## low-density a-InGaZnO4 (ρ = 4.75 g/cm³), Ga atom (bonded to 4 O at 1.81 to 1.91 Å) (the 2nd highest in coupling of 3 such), quenched sample no. 6, free of defects
LAK on r2SCAN geometries results
remark: such values missed their lab check; a learned potential made the glass; the sign means little, as η is near 1
⁷¹Ga quadrupolar coupling constant C_Q: 14.6 MHz